Simulation summary

## Fe<sub>2</sub>Si<sub>3</sub> (space group P-3m1), Al<sub>Fe</sub> defect, substituted fraction x = 1/18
LDA results
density of states within about 0.4 eV of the Fermi level: 0.531 states/eV per atom

## BaGeRhSr (space group R3m), Mg<sub>Sr</sub> defect, substituted fraction x = 1/7
SG4 results
density of states within about 0.4 eV of the Fermi level: 0.889 states/eV per atom

## Ag<sub>2</sub>Ba<sub>3</sub>Mg (space group P4/mmm), neutral V<sub>Ag</sub> defect, simulation box of 24 atoms
PBEsol results
density of states within about 0.4 eV of the Fermi level: 0.910 states/eV per atom

## CN<sub>3</sub>Ta<sub>4</sub> (space group P-6m2), O<sub>N</sub> defect (site 1 of 2), substituted fraction x = 1/12
PBEsol results
density of states within about 0.4 eV of the Fermi level: 0.290 states/eV per atom

## Ta3Nb8 (space group C2/m)
optPBE-vdW results
density of states within about 0.4 eV of the Fermi level: 1.423 states/eV per atom

## Si7C (space group Cm), P substituting for C (site 2 of 2), 1 in 4
GFN1-xTB (tight binding) results
density of states within about 0.4 eV of the Fermi level: 0.203 states/eV per atom

## Ba<sub>3</sub>BiO<sub>9</sub>Sc<sub>2</sub> (space group P-3m1), Ca<sub>Ba</sub> defect (site 2 of 2), substituted fraction x = 1/6
PBEsol results
density of states within about 0.4 eV of the Fermi level: 0.620 states/eV per atom

## C<sub>3</sub>Nb<sub>2</sub>Ta (space group C2/m), neutral V<sub>Nb</sub> defect (site 1 of 3), simulation box of 36 atoms
r2SCAN+SOC results
density of states within about 0.4 eV of the Fermi level: 0.295 states/eV per atom

## TiVMo6 (space group P4/mmm)
HSE06 results
density of states within about 0.4 eV of the Fermi level: 0.501 states/eV per atom

## CoNi<sub>3</sub>Pt<sub>2</sub> (space group Pm)
r²SCAN results
density of states within about 0.4 eV of the Fermi level: 0.925 states/eV per atom
spin polarisation near the Fermi level: -63.90 %
largest spin moment on one atom: 2.087 μB
energy of mixing from NiPt and NiCo in the P2/m structure: -4.475 meV/atom

## LiPoSSe (space group F222)
AM05 results
density of states within about 0.4 eV of the Fermi level: 0.221 states/eV per atom

## Ca2Cu7Al3 (space group P2/m), neutral Al-on-Cu antisite (site 1 of 5), 24-atom cell
r²SCAN results
density of states within about 0.4 eV of the Fermi level: 0.405 states/eV per atom

## FeCoB2 (space group Amm2), under +2% of biaxial strain in the (100) plane (on the ordered crystal's own axes)
LDA results
density of states within about 0.4 eV of the Fermi level: 0.723 states/eV per atom
spin polarisation near the Fermi level: -25.87 %
largest spin moment on one atom: 1.164 μB

## Ba<sub>2</sub>CuIrO<sub>6</sub> (space group I4/m)
PBEsol results
remark: not the ground state; doubtful: two programs disagree under PBEsol
density of states within about 0.4 eV of the Fermi level: 0.561 states/eV per atom
spin polarisation near the Fermi level: 19.80 %

## BCr<sub>2</sub> (space group I4/mcm)
TASK results
density of states within about 0.4 eV of the Fermi level: 0.724 states/eV per atom

## Sc3PdGa5 (space group P31m)
r²SCAN results
density of states within about 0.4 eV of the Fermi level: 0.264 states/eV per atom

## Pd2NiAu (space group P4/mmm), Hg substituting for Au, 1 in 8
LDA results
density of states within about 0.4 eV of the Fermi level: 1.234 states/eV per atom
net spin moment of the cell: 9.3 μB
largest spin moment on one atom: 0.745 μB

## La2CrAl3 (space group P63/mmc)
vdW-DF2 results
density of states within about 0.4 eV of the Fermi level: 0.759 states/eV per atom
spin polarisation near the Fermi level: -6.59 %
largest spin moment on one atom: 2.760 μB

## AgCuMg<sub>3</sub>Y<sub>3</sub>Zn (space group P-6), neutral V<sub>Y</sub> defect, simulation box of 27 atoms
HISS results
density of states within about 0.4 eV of the Fermi level: 0.642 states/eV per atom

## HfIr<sub>4</sub>Zn<sub>2</sub>Zr (space group P4/mmm)
HSE06 results
remark: doubtful
density of states within about 0.4 eV of the Fermi level: 0.085 states/eV per atom

## CN<sub>2</sub>Ta<sub>3</sub> (space group P-6m2), Si<sub>C</sub> defect, substituted fraction x = 1/8
PBEsol results
density of states within about 0.4 eV of the Fermi level: 0.427 states/eV per atom

## AuPd<sub>3</sub>Sb<sub>6</sub>Sn<sub>2</sub> (space group R-3)
PBEsol results
density of states within about 0.4 eV of the Fermi level: 0.440 states/eV per atom

## NbPtAg3Pd (space group Pm)
PBEsol results
density of states within about 0.4 eV of the Fermi level: 0.646 states/eV per atom
shear modulus (Hill average): 50.28 GPa
Young's modulus (Hill average): 137.3 GPa
energy of mixing from NbPtPd4 and NbPtAg4 in the Cmmm structure: -20.69 meV/atom
Poisson's ratio (Hill average): 0.366
longitudinal speed of sound in a polycrystal: 4.374 km/s

## Nb<sub>3</sub>Rh (space group Pm-3n), Mo<sub>Nb</sub> defect, substituted fraction x = 1/24
BEEF-vdW results
density of states within about 0.4 eV of the Fermi level: 0.978 states/eV per atom